Computed values

Q: What does r2SCAN+rVV10 give for C₁₂H₁₂N₂O₄ in No. 9?
A: The formation enthalpy is -0.31 eV atom⁻¹.

Task: estimate the r2SCAN+rVV10 result for Y6RuBi2 in P-62m.
Answer: formation enthalpy -0.66 eV atom⁻¹

Task: estimate the r2SCAN+rVV10 result for As₂InSe₃Y₆ in No. 12.
Answer: formation enthalpy -1.74 eV atom⁻¹

Q: What does r2SCAN+rVV10 give for C₁₄H₂₂N₂NiO₄S₄ in No. 2?
A: The formation enthalpy is -0.30 eV atom⁻¹.

Q: What does r2SCAN+rVV10 give for C₁₂H₁₄N₄NiO₆ in No. 2?
A: The formation enthalpy is -0.42 eV atom⁻¹.

Task: estimate the r²SCAN result for Ga₅La₄Ni₂ in No. 10.
Answer: formation enthalpy -0.52 eV atom⁻¹

Task: estimate the r²SCAN result for BaO₆SiTe in No. 149.
Answer: formation enthalpy -2.29 eV atom⁻¹

Q: What does r2SCAN+rVV10 give for Br₉C₂Er₅ in No. 14?
A: The formation enthalpy is -1.83 eV atom⁻¹.

Q: What does r²SCAN give for LaCu2PuO2Te2 in P4mm?
A: The formation enthalpy is -1.94 eV atom⁻¹.

Q: What does r2SCAN+rVV10 give for GeTe₄Tl₂U in No. 10?
A: The formation enthalpy is -0.52 eV atom⁻¹.

Q: What does r²SCAN give for Co₅Ga₂V in No. 139?
A: The formation enthalpy is -0.13 eV atom⁻¹.

Q: What does r²SCAN give for Bi₂Pd₃Sr in No. 12?
A: The formation enthalpy is -0.55 eV atom⁻¹.